formula  symmetry  system  method  remark  result
B4N3As  P3m1  -  v2-sregTM  -  density of states within about 0.2 eV of the Fermi level 0.170 states/eV per atom
CaZrIr2  P4/mmm  -  r2SCAN+SOC  doubtful  density of states within about 0.2 eV of the Fermi level 0.369 states/eV per atom; mean Fermi velocity 5.243 10⁵ m/s
Zr4GeC2As  P-6m2  -  SG4  doubtful: the average over energy may be far from the value at the Fermi level itself, and can even change the other way  density of states within about 0.2 eV of the Fermi level 0.364 states/eV per atom
ZrRh2Zn  Fm-3m  -  r2SCAN  -  density of states within about 0.2 eV of the Fermi level 0.212 states/eV per atom; mean Fermi velocity 4.831 10⁵ m/s; Drude plasma energy (mean over directions) 2.997 eV; resistivity times mean free path, ρλ (mean over directions) 32.34 10⁻¹⁶ Ω m²
Ta2Nb4C3  P-3m1  -  BLYP  -  density of states within about 0.2 eV of the Fermi level 0.336 states/eV per atom
Pd3TeSe5  R3  -  r2SCAN  -  density of states within about 0.2 eV of the Fermi level 0.383 states/eV per atom
C54 TiGe2  Fddd  (001) biaxial strain, ε = -0.5%  r2SCAN  -  density of states within about 0.2 eV of the Fermi level 0.336 states/eV per atom; energy relative to the unstrained cell 0.602 meV/atom; mean in-plane stress, positive in tension -1.132 GPa
Rh5Cu  P4/mmm  4 GPa  HSE06  -  density of states within about 0.2 eV of the Fermi level 0.865 states/eV per atom
NiCuPb2  P-3m1  at the lattice parameters of NiCuSb2  MS2  -  density of states within about 0.2 eV of the Fermi level 0.429 states/eV per atom; mean Fermi velocity 8.483 10⁵ m/s
PdNb2S4Se2  C2/m  +0.5% uniaxial strain parallel to [010]  OFR2  -  density of states within about 0.2 eV of the Fermi level 0.172 states/eV per atom
InGe  P4/mmm  -  HSE06  -  density of states within about 0.2 eV of the Fermi level 0.424 states/eV per atom; mean Fermi velocity 13.38 10⁵ m/s
TiIrGeSi  Cmmm  at the lattice parameters of RuIrGeSi  optPBE-vdW  -  density of states within about 0.2 eV of the Fermi level 0.727 states/eV per atom